crystal	symmetry	system	method	remark	result
the reactant complex of the gas-phase ligand exchange Rh(acac)(cod) + AlH(CH3)2 → RhH(cod) + Al(acac)(CH3)2	-	singlet; acac: acetylacetonate, cod: 1,5-cyclooctadiene	PBE0-D3(BJ)//ωB97X-D3(BJ)	not checked against measurements	enthalpy relative to the separated reactants at 298 K -78.5 kJ/mol
thermal ALD of Co on Co(0001) from CoCp2 and HCHO	-	doses: 10 Pa for 2 s then 100 Pa for 10 s, with 5 s purges	a mean-field microkinetic model on rev-vdW-DF2 (worse than guessing on published processes)	this model missed its lab check; may miss an oxide, with no Hubbard U; the model has no sink for the precursor's carbon, so any that stays limits growth; saturation is unsure, as dense layers rebuild the surface; no growth of Co, with solid C favoured; that may be false, as this functional puts deposition too far uphill	net number of Co atoms deposited per unit area per cycle at 100 °C 0.00 atoms/nm²; net number of Co atoms deposited per unit area per cycle at 200 °C 0.00 atoms/nm²; net number of Co atoms deposited per unit area per cycle at 300 °C 0.00 atoms/nm²; net number of Co atoms deposited per unit area per cycle at 400 °C 0.00 atoms/nm²
CH3O* → CH3* + O* over the clean Al-terminated D023-ZrAl3(110) surface	-	-	harmonic transition-state theory on rev-vdW-DF2	this method missed its lab check on barriers	log10 of the forward rate constant in s⁻¹ at 200 °C 0.2; log10 of the forward rate constant in s⁻¹ at 300 °C 2.6; log10 of the forward rate constant in s⁻¹ at 400 °C 4.4; lg(k_rev/s⁻¹) at 300 °C, site-normalised, unit coverages -6.8
Ruddlesden-Popper Sr4Ti3O10	-	(001) film clamped to the lattice of LaNiO3, space group Cmce, the ideal Ruddlesden-Popper cell's axes a ≤ b	LDA	not checked against measurements; the Ruddlesden-Popper cell can't hold tilts that may lower it	cell length a 3.759 Å; lattice parameter b 3.759 Å; c lattice parameter 28.349 Å; V/f.u. 200.26 Å³; mean bridging-anion bond angle between neighbouring octahedra 168.8 deg
reaction Ir(C2H4)2Cp(g) + 11/8 O2(g) → Ir(s) + 3/4 CpH(g) + 2 C2H4(g) + 5/4 CO2(g) + 1/4 H2O(g)	-	-	optB88-vdW//rev-vdW-DF2	this method missed its lab check, putting depositions too far uphill	reaction energy (electronic) -5.86 eV; thermodynamic driving force as ΔG of reaction at 200 °C, each gas at 1 bar -7.32 eV; thermodynamic driving force as ΔG of reaction at 300 °C, each gas at 1 bar -7.60 eV; thermodynamic driving force as ΔG of reaction at 400 °C, each gas at 1 bar -7.89 eV
gas-phase reaction LaCp2(hmds) → LaCp2 + hmds	-	hmds: bis(trimethylsilyl)amido	a collision-limit estimate on ωB97M-V//PBE0-D3(BJ)	not checked against measurements	upper-bound log10 k(p→∞) at 200 °C, with k in s⁻¹ -30.9; upper-bound log10 k(p→∞) at 300 °C, with k in s⁻¹ -21.5; upper-bound log10 k(p→∞) at 400 °C, with k in s⁻¹ -15.0
SiO2	P42/mnm	(001) surface, rutile-type structure, 16.0 Å slab, with a stepped cut in a cell of 5.92 × 5.92 Å, for the Si atom 1.50 Å below the outermost atom	r²SCAN	may depend on the slab's thickness	Bader charge 3.22 e; shortest silicon-oxygen distance 1.606 Å
CF2 adsorbed on fluorinated MgO(111) with 13.1 bridging F per nm²	-	coverage 1.09 per nm², intact	ωB97M-V//r²SCAN+rVV10	not checked against measurements	E_ads (negative for stable adsorption) -0.14 eV
sapphire (aluminium oxide)	-	germanium incorporated on the aluminum sublattice (GeAl), net spin 1 μB at charge -2 and 0 μB at charge -3	HISS	one charge is never the lowest (negative U); this method missed its lab check	(2-/3-) defect level above the top of the valence band 8.42 eV; (2-/3-) defect level below the bottom of the conduction band 1.02 eV
CH2CHCH on Ni-terminated δ-Ni2Si(100) (b < a < c setting) with 5.7 SiCl nm⁻² preadsorbed	-	1.05 nm² cell	optB88-vdW//rev-vdW-DF2	the same calculation in rev-vdW-DF2 missed its lab check on clean surfaces; the layer rearranges into a higher form than its reference, and a lower one may exist	formation energy referenced to gas-phase CH4 and H2 3.00 eV; adsorption energy penalty vs. the clean surface (positive = weaker binding) 0.14 eV
reaction Ru(CH2CHCHCH2)(PhEt)* → Ru(CH2CHCHCH)(PhEt)* + H* on Ru(0001) precovered with 1.3 PhEt per nm²	-	1.59 nm² cell, PhEt: ethylbenzene	rev-vdW-DF2	this method missed its lab check on clean surfaces' barriers	transition-state destabilization relative to the clean surface, both energies referenced to the gas (positive = less stable) 0.77 eV
Ta5N6	P63/mcm	W on Ta's site, the lowest of the inequivalent sites	r²SCAN	not checked against measurements; the ideal crystal is unstable in this method	dissolution energy of W with elemental bulk W and Ta as reference states 1.99 eV
ordered Hf0.5Zr0.5O2	Pc	zirconium–oxygen divacancy (VZr–VO), on the O site with 2 Hf + 1 Zr neighbours at a mean 2.11 Å, net spin 1 μB at charge +1 and 0 μB at charge 0, in a metastable form at charge 0	r²SCAN	the host also self-traps holes; from an extrapolated curve; such barriers missed their lab check, and real ones can be far lower	classical activation energy for hole capture at charge 0, from the CC diagram 0.03 eV; Marcus activation energy for hole capture by the defect in charge state 0 0.05 eV
the gas-phase reaction ReMe(CO)5 → Re(CO)5 + Me	-	-	a collision-limit estimate on PBE0-D3(BJ)	not checked against measurements	upper-bound log10 k(p→∞) at 200 °C, with k in s⁻¹ -6.6; upper-bound log10 k(p→∞) at 300 °C, with k in s⁻¹ -2.3; upper-bound log10 k(p→∞) at 400 °C, with k in s⁻¹ 0.7
amorphous Y2O3	-	reaction Y-O + NH3 → Y-NH2 + H-O of one molecule with one Y-O bond, at one 2.21 Å bond picked as typical, with the attacked Y bonded to 6 O, and the leaving O to 4 Y at angles of 94°, 106° and 132° to the bond	rev-vdW-DF2 on r²SCAN+rVV10 geometries	not checked against measurements; a learned potential made the glass; other bonds change too; the search is unsure in glasses with a metal; includes a lasting rearrangement of the glass	energy of the pre-reaction complex relative to the gas-phase molecule and the bare glass 0.97 eV
cubic diamond (carbon)	-	boron–boron complex (BC–BC), charge 0, D3d symmetry	HSE06 at r²SCAN's lattice	-	average distance between the other boron atom of the defect pair and 3 neighboring carbon atoms 1.532 Å; average B–C bond length over 3 bonds to one of the two B atoms in the defect 1.532 Å